Calculated properties

| compound | space group | system | functional | remark | energy with respect to the ferromagnetically initialized state [meV per Ni atom] |
|---|---|---|---|---|---|
| Ni₃Pd intermetallic | I4/mmm, tetragonal | spin-unpolarized | r²SCAN | doubtful: it includes the strain energy of another functional's geometry | 144.8 |
| PtNi intermetallic | R-3m, rhombohedral | magnetic moments reversed on every other (11-20) plane | BEEF-vdW | doubtful: it includes the strain energy of another functional's geometry | 72.10 |
| Ni7Zn3 | C2/m | spins alternating (010) planes | optB86b-vdW | doubtful: it includes the strain energy of another functional's geometry | 3.33 |
| rubidium nickel oxide (Rb₃NiO₂) | P4₂/mnm, tetragonal | spin-unpolarized | PBEsol+U | doubtful: it includes the strain energy of another functional's geometry | 1376 |
| PtNi₄Zn intermetallic | Cmmm, orthorhombic | magnetic moments reversed on every other (001) plane | r²SCAN-L | doubtful: it includes the strain energy of another functional's geometry | 32.64 |
| Pt₂PdNi₄ intermetallic | C2/m, monoclinic | spin-unpolarized | WC | doubtful: it includes the strain energy of another functional's geometry | 57.78 |
| Ni3Cd | I4/mmm | no spin | r²SCAN | doubtful: it includes the strain energy of another functional's geometry | 39.99 |
| Sr₂NiO₂Br₂ | I4/mmm, tetragonal | magnetic moments reversed on every other (001) plane | r²SCAN+D3(BJ) | doubtful: it includes the strain energy of another functional's geometry | 1.67 |
| NiAg intermetallic | Pmma, orthorhombic | spin-unpolarized | optB88-vdW | doubtful: it includes the strain energy of another functional's geometry | 3.68 |
| potassium nickel lead oxide (K₂NiPbO₄) | P2/m, monoclinic | magnetic moments reversed on every other (100) plane | HSE06 | doubtful: it includes the strain energy of another functional's geometry | -1.47 |
| Pd₃Pt₂Ni₃ intermetallic | R3m, rhombohedral | spin-unpolarized | LDA | doubtful: it includes the strain energy of another functional's geometry | 38.93 |
| NiO (nickel(II) oxide) | Fm-3m, cubic | spin-unpolarized | r²SCAN | doubtful: it includes the strain energy of another functional's geometry | 807.7 |
| Pd₂Ni intermetallic | I4/mmm, tetragonal | spin-unpolarized | WC | doubtful: it includes the strain energy of another functional's geometry | 114.1 |
| magnesium nickel oxide (MgNi₂O₄) | I4₁/a, tetragonal | spin-unpolarized | LDA+U | doubtful: it includes the strain energy of another functional's geometry | 1012 |
| Pt7Ni3 | C2/m | no spin | BEEF-vdW | doubtful: it includes the strain energy of another functional's geometry | 68.95 |
| hexagonal cesium nickel trifluoride | - | spin-unpolarized | PBEsol+U | doubtful: it includes the strain energy of another functional's geometry | 2740 |